Computed values

r²SCAN run on Bi5Os2O12 in No. 12 finished: net moment = 0.0 μB per atom
HSE06+D3 run on ordered GeTe0.5Se0.5 in No. 160 finished: net moment = 0.0 μB per atom
r²SCAN run on MnFe7 in No. 139 finished: net moment = 2.8 μB per atom
HSEsol run on Ag16ScIn7Al8Se32 in I-4 finished: net moment = 0.0 μB per atom
r²SCAN+rVV10 run on KGaGeSe4 in Pnnm finished: net moment = 0.0 μB per atom
r²SCAN run on SbO2 in No. 52 finished: net moment = 0.0 μB per atom
r²SCAN+rVV10 run on Sc4BiS2 in No. 194 finished: net moment = 0.0 μB per atom
r²SCAN run on CuZn2GaTe4 in No. 82 finished: net moment = 0.0 μB per atom
r²SCAN+rVV10 run on V2MoRu in No. 225 finished: net moment = 0.0 μB per atom
r²SCAN run on wolframite-type ScNbO4 in No. 13 finished: net moment = 0.0 μB per atom
r²SCAN run on delta-Ni2Al3 finished: net moment = 0.0 μB per atom
r²SCAN run on PbAl2S4 in No. 66 finished: net moment = 0.0 μB per atom
GGA-PBEsol run on ZrB in No. 63 finished: net moment = 0.0 μB per atom
r²SCAN run on Mg2Co2I in No. 194 finished: net moment = 0.0 μB per atom
B3LYP run on Cu7AuP8N16 in No. 82 finished: net moment = 0.0 μB per atom
r²SCAN run on Ca16AuSi7O32 in No. 8 (remark: the magnetic order is undecided) finished: net moment = 0.1 μB per atom